tetragonal Ga₄Al₂P₃Sb₃ [P4̄m2] / SevenNet-0 (machine-learned potential) / VRH shear modulus G 20.83 GPa / Young's modulus (Voigt–Reuss–Hill average) 55.73 GPa / elastic constant C11 86.64 GPa / elastic constant C12 35.33 GPa / elastic constant C13 46.45 GPa / elastic constant C33 87.01 GPa
rhombohedral ordered Sc₀.₅Al₀.₅N [R3̄m], R3̄m site ordering, fraction of unlike pairs = 12% / rev-vdW-DF2 (remark: doubtful: it includes the strain energy of another functional's geometry) / ΔE relative to the R3̄m ordered structure (25% unlike pairs) 2.794 meV atom⁻¹